underdense amorphous InGaZnO4 of density 5.24 g/cm³, Ga atom (bonded to 4 O at 1.81 to 1.86 Å), defect-free quenched configuration #4; r²SCAN (remark: such values missed their lab check; a learned potential made the glass); ⁷¹Ga quadrupole coupling C_Q (eQV_zz/h) 16.0 MHz; electric field gradient asymmetry parameter 0.41